Simulation summary

- NbWS2Te2 (#156), +1% uniaxial strain along [1-100]: PBE+D3(BJ) average volume per atom 21.6 Å³/atom
- Si3Sn (#115), -1.6% biaxial strain in the (001) plane: GFN1-xTB (tight binding) average volume per atom 23.7 Å³/atom